Calculated properties

amorphous InGaZnO4 of low density (4.75 g/cm³), O atom (bonded to 1 In, 1 Ga and 1 Zn; to 1 In, 1 Ga and 2 Zn without the defect; 3.20 Å from the defect) at interstitial H (charge -1; as a hydroxyl; nearest metals In at 2.5 Å, Zn at 2.6 Å, In at 2.8 Å, Zn at 2.8 Å and Zn at 2.8 Å) by HSE06 on r2SCAN geometries (remark: such values missed their lab check; a learned potential made the glass; metals trap two of the electrons, and in HSE06 such forms are almost never as stable as charge +1; includes a lasting rearrangement of the glass; the sign means little, as η is near 1) → ¹⁷O quadrupole coupling C_Q (eQV_zz/h) -5.21 MHz
gaseous MoH5⁻, triplet, anion of: molybdenum pentahydride by ωB97M-V//ωB97X-D3(BJ) (remark: the singlet is spin-contaminated, so the true gap is probably about twice this) → relative electronic energy of the singlet (triplet = 0) 0.29 eV
a free-standing (011) film of 7 cation layers cut from monoclinic (P21/c) HfO2, bare by HSE06 on r2SCAN+rVV10 geometries (remark: this method missed its lab check; the k-mesh can miss a band edge) → ionization energy from the bulk VBM at the surface with the higher vacuum level 7.54 eV, bulk-referenced ionization potential on the side with the lower vacuum level 7.03 eV
bare W(110), reaction Ta(NtBu)(NMe2)3 → Ta(NMe2)3* + NtBu* (Ta(NtBu)(NMe2)3 = (tert-butylimido)tris(dimethylamido)tantalum), 1.13 nm² cell, gas at 10 Pa by transition-state theory on optB88-vdW//r2SCAN+rVV10 (remark: r2SCAN+rVV10 missed its lab check on sticking probabilities; crowded by its periodic images; with estimated vibrations) → log10 of the site-normalized net reaction rate in s⁻¹ at 150 °C, with competing channels neglected 3.4, log10 of the site-normalized net reaction rate in s⁻¹ at 250 °C, with competing channels neglected 4.0, log10 of the site-normalized net reaction rate in s⁻¹ at 350 °C, with competing channels neglected 4.0, log10 of the site-normalized net reaction rate in s⁻¹ at 450 °C, with competing channels neglected 4.0
O(2×2)/Ru(0001) surface with hcp-site O at 1/4 ML coverage, C atom (bonded to 3 H and In; one of 3 alike) of intact adsorbed InMe3, 0.99 nm⁻² coverage by PBEsol ΔSCF on r2SCAN+rVV10 geometries (remark: its lab check passed, but had no case like this; at best metastable, as a reacted form is lower) → C 1s binding energy (referenced to the Fermi level, calibrated to one measured line) 282.63 eV
orthorhombic Ca$_{3}$Pd [Pnma, orthorhombic], DFT-r2SCAN optimised structure, c$_{0}$ < a$_{0}$ < b$_{0}$ by HSE06 → average carrier speed at the Fermi level 5.11 ×10⁵ m/s
dissociation of H from adsorbed AlH$_{2}$(N(CH$_{3}$)$_{3}$), leaving AlH(N(CH$_{3}$)$_{3}$)* with H* also adsorbed, at Ni(111) by optB88-vdW//rev-vdW-DF2 (remark: the same calculation in rev-vdW-DF2 missed its lab check) → intrinsic activation energy of the surface step, from the adsorbed reactant 0.04 eV
monoclinic CuAl [C2/m, monoclinic], Mg dopant on an Al site (Mg$_{\mathrm{Al}}$), Al site, Wyckoff position 2d, β = 125° by RPBE (remark: not checked against measurements) → formation energy above that of the most favorable Mg site, at the Cu-rich extreme where the formation energy of a native defect falls to zero 0.20 eV, formation energy above that of the most favorable Mg site, at the Al-rich extreme where the formation energy of a native defect falls to zero 0.20 eV, relative formation energy of Mg (most stable site = 0) at chemical potentials midway between the two limits 0.20 eV
bare NiAl(110), C atom (bonded to O and Co; one of 2 alike) of intact adsorbed Co(CO)3(NO), coverage 1.08 per nm² by r2SCAN ΔSCF on r2SCAN+rVV10 geometries (remark: not checked against measurements) → XPS chemical shift of C 1s vs. C bonded to O and Co in the free Co(CO)$_{3}$(NO) molecule, corrected by adding the adsorbate-free surface's work function -2.67 eV, initial-state part of the C 1s shift (relative to C bonded to O and Co in gaseous Co(CO)3(NO), after adding the adsorbate-free surface's work function) -0.01 eV, final-state (screening) part of the C 1s shift (relative to C bonded to O and Co in gaseous Co(CO)3(NO), after adding the adsorbate-free surface's work function) -2.66 eV
normal-density amorphous SiO$_{2}$ generated by bond switching, one Kr atom, bottleneck geometry for a single cell: centre to nearest atom of the empty glass 2.59 Å, ring composition 10 Si and 10 O, shortest guest–glass separation Kr···O 2.85 Å by r2SCAN+rVV10 (remark: the glass is a bond-switching model) → hop distance over the barrier 6.8 Å, largest net atomic displacement in the glass network on barrier crossing 0.2 Å, single-hop migration barrier from the shallower site (coarser settings) 0.66 eV, activation energy for that single hop out of the deeper well (coarser computational settings) 0.77 eV
near-interfacial Si DB (three back bonds to C) with added O in a stack of SiO$_{2}$ on {0001}-oriented 4H-SiC, in the 4H-SiC, 0.8 Å away from interface 1 with SiO$_{2}$, Si face (0001) by TASK (remark: one site in one model; a metastable level in HSE06; a lower structure may be missing; the passivant also bonds to other atoms; the defect moves or rebonds away from this site; the same calculation in HSE06 missed its lab check) → E(+1/0) − E$_{V}$ in terms of the 4H-SiC valence band edge 0.08 eV
SiO$_{2}$ on biaxially strained Si$_{0.75}$Ge$_{0.25}$(110) (in-plane lattice constant of Si), Si dangling bond (backed by three Si, a centre of the Pb family) near the interface, depth in Si$_{0.75}$Ge$_{0.25}$ = 1.0 Å, relative to interface 1 by HISS (remark: one site in one model; the same calculation in HSE06 failed its lab check on Si and SiC) → effective correlation energy U for defect charge q = 0 1.07 eV
reaction Sc(MeCp)3(g) + 3 Al(C2H5)3(g) → Al3Sc(s) + 3 cyclo[C(CH2)CHCHCHCH](g) + 9 C2H4(g) + 6 H2(g) by ωB97M-V with measured sublimation enthalpies and rev-vdW-DF2's formation energy of the solid (remark: this method missed its lab check) → ΔH_298K for the reaction 12.98 eV
Y–Ti co-doped polar o-phase HfO$_{2}$ (Pca2_1) with Y on 12.5% and Ti on 6.25% of cation sites, compensated by vacancies on 3.12% of O sites, 0 GPa, Hf$_{26}$Y$_{4}$Ti$_{2}$O$_{62}$ quasirandom supercell, single configuration by r2SCAN+rVV10 (remark: not checked against measurements; the polar phase is strongly distorted) → direction-averaged optical permittivity 4.70
model native oxide of W: a-WO$_{3}$, 4.1 OH nm⁻², reaction [C4H9S]* + MoO2Cl2 → Cl* + [C4H9S]MoO2Cl at a full inhibitor layer of butanethiol (bound by BuSH + OH* → C4H9S* + H2O; 4.1 per nm²), 1.46 nm² periodic slab, gas held at 10 Pa by transition-state theory on r2SCAN+rVV10 (remark: not checked against measurements; from a constrained structure, not a true saddle; one patch of a glass that a learned potential made; the separated products may be too high; with estimated vibrations) → log10 of the site-normalized net reaction rate in s⁻¹ at 250 °C, with competing channels neglected -8.7, log10 of the site-normalized net reaction rate in s⁻¹ at 400 °C, with competing channels neglected -6.9, log10 of the site-normalized net reaction rate in s⁻¹ at 550 °C, with competing channels neglected -5.7
gaseous TiF4(OH2)⁻, doublet, in loosely held pieces, anion of: aquatetrafluorotitanium by ωB97X-D3(BJ) → Hirshfeld charge on Ti 0.49 e, lowest Hirshfeld partial charge on any F atom -0.35 e, maximum Hirshfeld partial charge among the F atoms -0.33 e, Ti Hirshfeld spin population 0.91, Hirshfeld atomic spin population of each F 0.02
MeOH adsorbed on bare C54-TiSi2(001), not dissociated, surface concentration 0.64E14 cm-2 by rev-vdW-DF2 (remark: not checked against measurements; the thin slab distorts; the surface is metastable, as it has a lower form) → energy of adsorption, negative when adsorption is favorable -1.09 eV
orthorhombic Re$_{3}$B [Cmcm, orthorhombic], crystal structure from r2SCAN, cell edges a, c, b in order of increasing length by HSE06 → average carrier speed at the Fermi level 5.92 ×10⁵ m/s
the reactant complex of the gas-phase reaction Si(CH3)2(N(CH3)2)2 + SiH3OH → Si(CH3)2(OSiH3)(N(CH3)2) + HN(CH3)2, singlet; second reactant: a molecular model of a lone silanol, in its smallest model; surface modeled: silica by ωB97X-D3(BJ) → relative entropy at 298 K and 1 bar (vs. separated reactants) -161.6 J/(mol K), Hirshfeld charge of the first reactant fragment 0.15 e
hexagonal MoP (molybdenum monophosphide) [P-6m2, hexagonal], H$_{\mathrm{i}}$ migration by r2SCAN (remark: not checked against measurements) → diffusion barrier along [001] without ZPE correction 1.44 eV, migration energy E$_{m}$ along [001] including zero-point energy 1.35 eV
one Na atom on free-standing monolayer 1H-WS2 with two S vacancies, one in each face and as close as they can be, at the transition state for passing through by r2SCAN+rVV10 → d$_{⊥}$ from the sheet mid-plane 0.00 Å, Bader partial charge of sodium 0.73 e, Hirshfeld moment on Na 0.02 μ_B, total magnetic moment 1 μ_B, closest Na–W distance 2.40 Å, structural deformation energy of the sheet 5.64 eV
amorphous 1:2:1 indium-gallium-zinc oxide, O atom (neighbours Ga at 1.85 Å (which has 4 O), Ga at 1.96 Å (5 O), Zn at 2.08 Å (5 O), In at 2.19 Å (5 O)), pristine structure from quench run 2, 1 eV line broadening, absolute energy scale set by the measured peak of ZnO by r2SCAN with a full core hole (remark: such values missed their lab check; a learned potential made the glass) → O K-edge absorption onset at a cross section of 0.25 Mb 532.66 eV, center of gravity of the O K-edge absorption from 528 to 548 eV 538.97 eV, O K-edge XAS peak position (1st of 3 peaks) 535.2 eV, O K-edge absorption peak energy (2nd of 3 peaks) 537.6 eV, O K-edge XANES peak position (peak 3 of 3) 540.9 eV
TaFCl$_{3}$⁺ formation from gas-phase TaFCl$_{4}$ (e⁻ + TaFCl$_{4}$ → TaFCl$_{3}$⁺ + Cl + 2e⁻) by r2SCAN-D4//ωB97X-D3(BJ) (remark: not checked against measurements) → reaction threshold energy from thermochemistry at 0 K 11.10 eV
Ru/o-Hf$_{0.5}$Zr$_{0.5}$O$_{2}$/Ru stack in short circuit ((111)-oriented Pca2_1 film, (0001)-oriented metal), 4 cation planes thick, ordered alloy, hcp Ru strained to fit the film, abrupt single-domain model, polarization counted from cubic fluorite, planes counted from the interface that the polarization points away from by r2SCAN+rVV10 (remark: not checked against measurements) → g(E$_{F}$) for cation layer 1 0.091 per eV per cation, g(E$_{F}$) for cation layer 2 0.0057 per eV per cation, g(E$_{F}$) for cation layer 3 0.0066 per eV per cation, g(E$_{F}$) for cation layer 4 0.13 per eV per cation
elementary step CHNH* → HCN* + H* on the Ru/Si-terminated (110) surface of RuSi in the CsCl structure type by harmonic transition-state theory on r2SCAN+rVV10//rev-vdW-DF2 (remark: the same calculation in rev-vdW-DF2 missed its lab check on barriers) → log10 of the rate constant of the forward reaction in s⁻¹ at 200 °C -0.4, log10 of the rate constant of the forward reaction in s⁻¹ at 300 °C 1.9, log10 of the rate constant of the forward reaction in s⁻¹ at 400 °C 3.6, common logarithm of the rate constant of the back reaction in s⁻¹ per site, at 300 °C and unit coverages 4.0
asymmetric 21.8° grain boundary (1 -5 3)/(1 -17 5) (Σ21) in fcc Al by r2SCAN (remark: not checked against measurements; sensitive to the k-points) → GBE 0.57 J/m2
Cl-for-Si substitution at the (110) twin interface in MnP-type NiSi, one segregated atom for every 0.68 nm² of boundary by PBEsol (remark: not checked against measurements; the fracture surfaces are metastable) → Rice-Wang strengthening energy per solute atom (positive = strengthening, negative = embrittling), solute left at its as-cleaved site -2.87 eV
amorphous 2:1:3 indium-gallium-zinc oxide, Zn atom (neighbours O at 1.93, 1.99, 2.14 and 2.36 Å; H at 1.77 Å; nearest metal Zn at 2.88 Å; 1.77 Å from the defect) at an O vacancy holding one H (charge +1; as H on metal; the missing O was bonded to 2 In and 1 Zn; nearest metals Zn at 1.8 Å, In at 2.0 Å, In at 2.3 Å, In at 3.3 Å and Zn at 3.5 Å) by HSE06 ΔSCF on r2SCAN geometries (remark: not checked against measurements; a learned potential made the glass; without the cell's charged background, about 0.2 eV higher per unit of positive charge) → Zn 2p chemical shift in binding energy, referenced to the average of all Zn sites in the defect-free film 0.31 eV
P63mc GaN containing 1.2×10²¹ cm⁻³ of O_N substitutional defects (2.78% of N sites), periodic dopants in the neutral charge state, lattice vectors of the r2SCAN-relaxed undoped host, spin-orbit effects omitted by LAK on r2SCAN geometries (remark: not checked against measurements) → penetration of the Fermi level into the conduction band of the impurity-free host with as many electrons in a uniform positive background 1.304 eV
monoclinic Zr$_{7}$As$_{4}$ [C2/m, monoclinic], r²SCAN geometry, b < c < a setting by r2SCAN with spin–orbit coupling + Boltzmann transport with a constant mean free path (remark: the same calculation in r2SCAN missed its lab check; so anisotropic that a polycrystal's value can lie far from the mean) → apparent carrier concentration from the magnitude of the mean Hall coefficient at 295 K 3.33 ×10²² cm⁻³, carrier Hall mobility normalised to a mean free path of 1 nm at 295 K 0.647 cm²/Vs
ligand exchange reaction [CuF(H$_{2}$O)$_{5}$]⁺ + F⁻ → [CuF$_{2}$(H$_{2}$O)$_{4}$] + H$_{2}$O in water by r2SCAN-D4/SMD//B3LYP-D4 with no outer waters (remark: the same calculation in ωB97M-V/SMD missed its lab check; the method's mean absolute error on like measurements is 8.8 log units) → log10 of the association constant at 25 °C 14.2
F substituting for N in a stack of amorphous HfO$_{2}$ sandwiched between TiN(001) electrodes, with 5.2 nm⁻² of excess O, at interface 1 in the electrode's terminating plane, bound to 1 Hf + 5 Ti, defect density 8.6×10¹³ per cm² by PBEsol (remark: one site in one model; includes another atom's leaving its site; another form of the defect shifts it differently; includes a wider rearrangement of the stack; only its sign was checked against measurements) → ΔSBH for electrons (positive = increase in effective work function) -0.36 eV